L10 NbIr was studied in PBEsol+DMFT, where its long-time d-shell moment in the paramagnet (maximum over sites) equals 0.081 Bohr magnetons, its largest instantaneous d-shell magnetic moment equals 1.714 Bohr magnetons and its mass enhancement factor equals 1.074.